Calculated properties

* tetragonal rutile tin dioxide, N_O, charge +2, spin 1/2, about C1 symmetry, nucleus: Sn with 6 O at 1.99 to 2.29 Å, 3.3 Å from the atom with the most spin: PBEsol on HSE06 geometries (remark: this charge is never the stable one; the isotropic part lacks core polarization) isotropic component of the tin-119 hyperfine tensor -142 MHz, ¹¹⁹Sn dipolar hyperfine coupling T (A∥ = a_iso + 2T) -12.7 MHz